Within MGGAC, K3SbTe3 [R3m] is found to have a hole conductivity effective mass (directional harmonic mean) of 0.763 m_e.

SnGa4O8 [C2/m] was studied in DFT (PBEsol) (remark: doubtful), where its hole conductivity effective mass (directional harmonic mean) equals 2.803 m_e.

Y4ZnSe7 [Cm] was studied in PBEsol+U, where its hole conductivity effective mass (directional harmonic mean) equals 0.500 m_e.

ScCsTe2 [Ama2] was studied in SOGGA, where its hole conductivity effective mass (directional harmonic mean) equals 1.388 m_e.